Simulation summary

LAK ΔSCF on r2SCAN geometries gives an In atom (with a share of the trapped electrons; neighbours O at 2.14, 2.28 and 2.50 Å; nearest metal Zn at 2.94 Å; 2.51 Å from the defect) at an O vacancy holding one H (charge -1; as H on metal; the missing O was bonded to 1 In, 1 Ga and 1 Zn; nearest metals Ga at 1.8 Å, Zn at 2.0 Å, In at 2.5 Å, Zn at 3.0 Å and Zn at 3.3 Å) in amorphous In-Ga-Zn-O (In:Ga:Zn = 2:1:2) (remark: not checked against measurements; a learned potential made the glass; it may ionize in a larger cell; metals trap two of the electrons, and in HSE06 such forms are almost never as stable as charge +1; includes a lasting rearrangement of the glass; without the cell's charged background, about 0.2 eV higher per unit of positive charge) a ΔEB(In 3d) with respect to the pristine-film In average of -0.60 eV. transition-state theory on r2SCAN+rVV10 gives one Cl2 molecule in amorphous Si-O-C network in which 9% of the atoms are C and none are H (model stoichiometry Si42C10O64) (remark: not checked against measurements; the glass is a bond-switching model; may hold only below about 10^2 Pa; for the intact gas, which may also react with the glass; may be too low, as a cell with no path isn't counted; uncertain by an order of magnitude or more; a real film may be far more permeable; in some cells the top is approximate, as no saddle converged) a log10 permeability in mol/(m s Pa) at 25 °C (dilute-gas limit, median of 4 cells) of -30.3. DFT (r2SCAN) predicts that an O atom (neighbours Ga at 1.85 Å (which has 4 O), Ga at 1.99 Å (4 O), Zn at 1.99 Å (4 O), In at 2.37 Å (5 O); 2.45 Å from the defect) at an O vacancy (charge 0; the missing O was bonded to 2 In and 1 Ga; nearest metals In at 1.6 Å, Ga at 1.9 Å, In at 2.0 Å, Ga at 3.2 Å and Ga at 3.2 Å) in amorphous In-Ga-Zn-O (In:Ga:Zn = 1:3:2) (remark: not checked against measurements; a learned potential made the glass; with the core hole its sign may differ) has an O 1s binding energy shift in the initial-state approximation, relative to the O mean in the pristine film of 0.71 eV and an O 1s binding energy shift in the initial-state approximation, relative to the same atom without the defect of 0.53 eV. ωB97M-V/C-PCM//B3LYP-D4 with no outer waters gives the aqueous equilibrium [TeF(OH)3(H2O)] + HF ⇌ [TeF2(OH)2] + 2 H2O (remark: not checked against measurements, and ωB97M-V/SMD's mean absolute error on binding constants is 8.1 log units) a common logarithm of the reaction equilibrium constant at 25 °C of 6.1. transition-state theory on rev-vdW-DF2//r2SCAN+rVV10 gives the reaction BuSH → SBu* + H* (by S-H scission, opening one of the surface's Si-Si bonds; BuSH = butanethiol) on (2×1)-reconstructed Si(100) with each dimer capped by one NH2 and one H (NH2 groups all on the same side of the row) (1.18 nm² supercell, gas pressure 10 Pa) (remark: this method missed its lab check on sticking probabilities; with estimated vibrations) a lg(r_net / s⁻¹) per site, competing pathways excluded, T = 150 °C of -15.2, a lg(r_net / s⁻¹) per site, competing pathways excluded, T = 250 °C of -12.7, a lg(r_net / s⁻¹) per site, competing pathways excluded, T = 350 °C of -11.1 and a lg(r_net / s⁻¹) per site, competing pathways excluded, T = 450 °C of -10.7. CCSD(T)//ωB97X-D3(BJ) gives the reaction MoO(NH2)2(g) + e⁻ → Mo(NH2)2(g) + O⁻(g) (remark: not checked against measurements; some of this molecule's thresholds have a large triples correction; a ground state's spin is unsure) a thermodynamic threshold energy at 0 K of 5.34 eV. DFT (r2SCAN) gives interstitial boron diffusion in fcc iridium (Fm-3m) (path: the lowest for long-range travel) (remark: the same calculation in PBEsol missed its lab check) an activation volume for migration (positive when the barrier increases with pressure) of 3.1 Å3, a dE_m/dε for in-plane biaxial strain, (111) plane (ε > 0 in tension, min. over orientations) of -325 meV/%, a maximum ∂Em/∂ε_biax over orientations, (111) plane, tensile strain positive of -39 meV/% and a strain sensitivity of the diffusion (migration) barrier, ∂Em/∂ε, uniaxial stress along [100], tension positive of -33 meV/%. HSE06 on r2SCAN+rVV10 geometries gives Pbcn-phase Hf0.25Zr0.75O2 with Ce substituting 3.12% of the cations (σ = 0, single SQS configuration, Zr24Hf7CeO64) (remark: not checked against measurements) an energy relative to the polar orthorhombic Pca2_1 phase of 36.9 meV per formula unit. LAK on r2SCAN geometries predicts that an In atom (neighbours O at 2.09, 2.16, 2.19 and 2.32 Å; nearest metal Zn at 3.16 Å; 2.14 Å from the defect) with the most spin in its sphere at an O vacancy (charge +1; the missing O was bonded to 1 In and 3 Zn; nearest metals In at 2.1 Å, Zn at 2.2 Å, Zn at 2.5 Å, Zn at 2.7 Å and Zn at 3.3 Å) in amorphous In-Ga-Zn-O (In:Ga:Zn = 3:1:1) (remark: a learned potential made the glass; it may ionize in a larger cell; this form is never the stable one in HSE06) has a local s spin magnetization inside the PAW sphere of 0.135 electrons, an atomic p spin population (PAW sphere) of 0.054 electrons and a d spin density integrated over the atom's PAW sphere of -0.001 electrons. PBE0-D3(BJ)//ωB97X-D3(BJ) predicts that the Zn(CH3CH)(C2H5) + H2 abstraction channel of the gas-phase H + Zn(C2H5)2 reaction has a ΔrH(298 K) of -31.8 kJ mol⁻¹. HSE06 on r2SCAN geometries predicts that an O vacancy (charge +1; the missing O was bonded to 3 In and 1 Ga; nearest metals Ga at 1.8 Å, In at 2.3 Å, In at 2.4 Å, In at 3.2 Å and In at 3.7 Å) in a-InGaO (In:Ga = 3:1) (remark: not checked against measurements; a learned potential made the glass; it may ionize in a larger cell; this form is never the stable one in HSE06) has a standard deviation of the full EPR spectrum due to In, Ga and H hyperfine splittings of 74.5 mT, a root-mean-square width of the entire electron spin resonance spectrum arising from indium, gallium and hydrogen hyperfine interactions (neglecting the nucleus that broadens it most) of 45.4 mT and a spin participation ratio (as a fraction of a cell of about 180 atoms) of 0.048. r2SCAN+rVV10 predicts that wurtzite ZnO containing 4.17 at.% strontium relative to total cations (fully relaxed, one Zn46Sr2O48 SQS, uniform switching through the layered hexagonal (P6_3/mmc) structure) has a saddle-point volume per cation site of 23.02 Å3, a c/a ratio at the saddle point of 1.307 and a theoretical VBM–CBM gap (at the transition state) of 1.5 eV.